With DFT-HSE06, we obtain for S1 Se8 (space group No. 5) a theoretical minimum vertical gap between the valence and conduction bands of 1.89 eV and a theoretical SOC-corrected band gap of 1.70 eV.